Computed values

1. silyl-transfer reaction In(CH3)3 + SiH2Cl2 → In(SiHCl2)(CH3)2 + CH4 in the gas phase: PW6B95-D3(BJ)//ωB97X-D3(BJ) (remark: not checked against measurements) enthalpy of the singlet transition state relative to the separated reactants at 298 K 133.7 kJ/mol
2. reaction cyclo[CH2CH2CH2CHCH]* → cyclo[CH2CH2CHCHCH]* + H* on Si-terminated C49-TiSi2(021) (axes a < c < b): RPBE//rev-vdW-DF2 (remark: not checked against measurements) energy change of the surface reaction, each species adsorbed on its own 0.54 eV